When the band of the Ru-C stretch of C bonded to O and Ru (one mode per cell) at the reacting site after the step Ru(dmbd)(CO)3 → Ru(dmbd)(CO)2* + CO (dmbd = 2,3-dimethylbutadiene) on surface-hydroxylated α-Al₂O₃(0001) with bridge-bonded OH at an areal density of 15.3 nm⁻² (1.4 nm² cell) is calculated with PBEsol (remark: not checked against measurements; the product may have lower forms; less sure, as it couples to atoms that were held), the infrared intensity (per cell, field normal to the surface) is 3.5 km/mol.

We ran HISS on a substitutional rhenium impurity at the gallium site in beta-Ga₂O₃ in C2/m, monoclinic (on the Ga site with 6 O neighbours at a mean 2.00 Å, net spin 0 μB at charge +4 and 1 μB at charge +3, in a metastable form at charge +4) (remark: the carrier changes its orbital on the way; from an extrapolated curve; such barriers missed their lab check, and real ones can be far lower) and found that its classical capture barrier from the configuration-coordinate curves (electron capture at charge +4) is 2.19 eV.

When the reaction H2O* → OH* + H* on Ru(10-15) precovered with 1.2 chd per nm² (1.69 nm² cell, chd: 1,3-cyclohexadiene) is calculated with harmonic transition-state theory on r²SCAN+rVV10//rev-vdW-DF2 (remark: the same calculation in rev-vdW-DF2 missed its lab check on clean surfaces' barriers; any barrier to entering the layer is left out), the log10 of the reaction probability per collision from the gas (300 °C, if the layer doesn't block it) is -0.6.

When the gas-phase proton-transfer reaction SiCl₄ + CH₃CH₂OH → SiCl₃OCH₂CH₃ + HCl is calculated with transition-state theory with Eckart tunneling on PW6B95-D3(BJ)//ωB97X-D3(BJ) (remark: the same calculation in ωB97M-V missed its lab check on rates; part of the path wasn't followed, so the barrier may be higher), the log10 of the rate constant in cm³ molecule⁻¹ s⁻¹ (100 °C, high-pressure limit) is -23.3, the log10 of the rate constant in cm³ molecule⁻¹ s⁻¹ (200 °C, high-pressure limit) is -21.5, the log10 of the rate constant in cm³ molecule⁻¹ s⁻¹ (300 °C, high-pressure limit) is -20.3 and the log10 of the rate constant in cm³ molecule⁻¹ s⁻¹ (400 °C, high-pressure limit) is -19.4.